{"compound": "Be5Fe", "space_group": "F-43m", "system": "no spin", "method": "PBEsol", "D(E) averaged from about 0.4 eV below to about 0.4 eV above E_F [states/eV per atom]": 0.681, "energy difference E − E(FM start) [meV per Fe atom]": 69.87}
{"compound": "Sc4Ir3", "space_group": "R-3m", "method": "HSE06", "D(E) averaged from about 0.2 eV below to about 0.2 eV above E_F [states/eV per atom]": 0.545}
{"compound": "In3Ga4Sb3As4", "space_group": "R3m", "system": "at p = 3 GPa", "method": "SevenNet-0 (machine-learned potential)", "volume per atom [A^3/atom]": 27.2}
{"compound": "Hf2ZrSnS8", "space_group": "P-1", "system": "P-1 ordering", "method": "N12", "remark": "doubtful: it includes the strain energy of another functional's geometry", "energy relative to the C2/m ordering [meV/atom]": 2.182}
{"compound": "RhCo2Ir2Al5", "space_group": "P4/mmm", "method": "optB88-vdW", "calculated E_g [eV]": 0.00}
{"compound": "Nb2Mo2Cr6CoNi", "space_group": "P2/m", "method": "HSEsol", "D(E) averaged from about 0.4 eV below to about 0.4 eV above E_F [states/eV per atom]": 0.712}
{"compound": "ordered Cu2In0.5Al0.5", "space_group": "C2/m", "method": "r2SCAN", "remark": "without LO-TO splitting", "highest phonon wavenumber at q = 0 (without LO–TO splitting) [cm^-1]": 293}
{"compound": "Co3Pt2", "space_group": "P-3m1", "method": "SOGGA11", "D(E) averaged from about 0.2 eV below to about 0.2 eV above E_F [states/eV per atom]": 1.068, "spin polarization ratio near the Fermi energy [%]": -39.38, "largest on-site spin moment [μB]": 1.861}
{"compound": "Si7C", "space_group": "Pm", "system": "at 2.5 GPa", "method": "GFN1-xTB (tight binding)", "D(E) averaged from about 0.2 eV below to about 0.2 eV above E_F [states/eV per atom]": 0.060}
{"compound": "Pb3Cd2S3Te2", "space_group": "R3m", "system": "+1.5% uniaxial strain parallel to [1-100]", "method": "PBEsol", "harmonic mean of the directional hole effective masses [m_e]": 0.448, "strain energy [meV/atom]": 0.835, "uniaxial tensile stress (negative in compression) [GPa]": 0.716}
{"compound": "C4H4Cl2HgN2", "space_group": "C2/c", "method": "HSE06+D3(BJ)", "remark": "doubtful", "harmonic mean of the directional hole effective masses [m_e]": 1.464}
{"compound": "CuSn2", "space_group": "Fm-3m", "method": "HSE12s", "volume per atom [A^3/atom]": 22.5}
{"compound": "C6H8Al2O4", "space_group": "P-1", "system": "+1% uniaxial strain along [001]", "method": "PET-OMat-S+D3(BJ) (machine-learned potential)", "volume per atom [A^3/atom]": 9.5}
{"compound": "Rb2LiCrI6", "space_group": "P-3m1", "system": "biaxially strained by -2.25% in the (0001) plane, cell otherwise fixed", "method": "PBEsol", "largest on-site spin moment [μB]": 2.958, "MAE (positive for easy axis) [meV/atom]": 0.011, "magneto-crystalline anisotropy energy (MAE) per volume (positive values favour an easy axis) [MJ/m³]": 0.052, "orbital moment of the most magnetic element [μB]": 0.082, "strain energy [meV/atom]": 4.504, "mean biaxial stress (tension positive) [GPa]": -0.916}
{"compound": "La4RhAu2In", "space_group": "R-3m", "method": "MACE-MPA-0 (machine-learned potential)", "volume per atom [A^3/atom]": 27.2}
{"compound": "RbLiGeF6", "space_group": "P312", "system": "+2% biaxial strain in the (11-20) plane", "method": "HSE06", "lattice strain perpendicular to the (11-20) planes [%]": -1.462}
{"compound": "RbAsH4", "space_group": "C2", "method": "DSH", "calculated E_g [eV]": 3.88}
{"compound": "Ta5Sn3", "space_group": "I4/mcm", "method": "r2SCAN", "E_form [eV/atom]": 0.01}
{"compound": "MnNi3Co", "space_group": "I4mm", "method": "PBEsol+DMFT", "maximum long-time d-shell magnetic moment in the paramagnetic phase [μB]": 3.586, "max. instantaneous d moment [μB]": 3.734}
{"compound": "Sc3SbSe2Te4", "space_group": "Pm", "method": "BEEF-vdW", "photon energy at which the absorption coefficient reaches 10 μm⁻¹ [eV]": 1.592, "R(589 nm) [%]": 45.81, "589 nm refractive index": 4.194, "193 nm refractive index": 1.534, "absorption index k at 193 nm": 1.388}
{"compound": "CaTlO6I", "space_group": "P312", "method": "MACE-MPA-0 (machine-learned potential)", "softest optical mode frequency at q = 0 (negative if unstable) [cm^-1]": 46.05}
{"compound": "NbCo3Al2", "space_group": "P4/mmm", "method": "PBEsol", "E_form [eV/atom]": -0.47}
{"compound": "C4H7BrINS2", "space_group": "Cc", "system": "-4.5% uniaxial strain parallel to [100]", "method": "r2SCAN+D3(BJ)", "remark": "doubtful", "conduction-band effective mass [m_e]": 6.66}
{"compound": "CaCrS2", "space_group": "P4/nmm", "method": "PBEsol+DMFT", "maximum long-time d-shell magnetic moment in the paramagnetic phase [μB]": 3.575, "max. instantaneous d moment [μB]": 3.749}
{"compound": "NiWAs2", "space_group": "P63/mmc", "method": "PET-OMat-S (machine-learned potential)", "E_form [eV/atom]": -0.08}
{"compound": "RbBrI6", "space_group": "R-3m", "system": "fixed KBrI6 cell", "method": "DD-RSH-CAM", "calculated E_g [eV]": 2.29}
{"compound": "ordered TiNiGe0.25Si0.75", "space_group": "Pm", "system": "-0.5% uniaxial strain parallel to [100]", "method": "LDA", "D(E) averaged from about 0.4 eV below to about 0.4 eV above E_F [states/eV per atom]": 0.537}
{"compound": "Mg5HgS4Te2", "space_group": "P3m1", "method": "CAM-B3LYP", "calculated minimum direct energy gap [eV]": 3.980}
{"compound": "ZrNbZn6", "space_group": "Amm2", "method": "MACE-MPA-0 (machine-learned potential)", "VRH shear modulus G [GPa]": 75.85, "Hill-averaged Young's modulus [GPa]": 193.3, "largest normal-mode wavenumber at the simulation cell's Brillouin-zone center [cm^-1]": 220.5, "energy relative to the P4/mmm ordering [meV/atom]": 0.216, "Voigt-Reuss-Hill Poisson ratio ν_VRH": 0.274, "polycrystalline longitudinal elastic wave velocity v_l [km/s]": 5.718}
{"compound": "LaCuOS", "space_group": "P4/nmm", "method": "r2SCAN", "remark": "without LO-TO splitting", "highest phonon wavenumber at q = 0 (without LO–TO splitting) [cm^-1]": 469}
{"compound": "Lu4FeCd3", "space_group": "P4/mmm", "method": "GAM", "D(E) averaged from about 0.2 eV below to about 0.2 eV above E_F [states/eV per atom]": 0.760}
{"compound": "Al2W5", "space_group": "R-3m", "method": "PET-MAD-S 1.6 (machine-learned potential)", "remark": "without LO-TO splitting", "highest phonon wavenumber at q = 0 (without LO–TO splitting) [cm^-1]": 321}